Formula	Functional	Remark	Thermodynamic threshold (T = 0 K) [eV]
the gas-phase dissociative ionization e⁻ + VO(NH2) → VO + NH2⁺ + 2 e⁻	r²SCAN-D4//ωB97X-D3(BJ)	not checked against measurements	14.26